{"formula": "orthorhombic Ag₂CuSn", "sg": "Pmm2, #25", "xc": "PET-OMAD-S (machine-learned potential)", "lowest optical phonon frequency at Γ (imaginary shown as negative) [1/cm]": 67.60}
{"formula": "CoPt2Ni", "sg": "Pmm2", "xc": "MACE-MPA-0 (machine-learned potential)", "lowest optical phonon frequency at Γ (imaginary shown as negative) [1/cm]": 91.23}
{"formula": "InAl3B2N6", "sg": "P3m1", "xc": "PET-MAD-S 1.6 (machine-learned potential)", "lowest optical phonon frequency at Γ (imaginary shown as negative) [1/cm]": 71.41}
{"formula": "trigonal Al₂InSb₃", "sg": "P3m1, #156", "case": "+0.5% uniaxial deformation along [11̄00]", "xc": "PET-OMAD-S (machine-learned potential)", "lowest optical phonon frequency at Γ (imaginary shown as negative) [1/cm]": 36.36}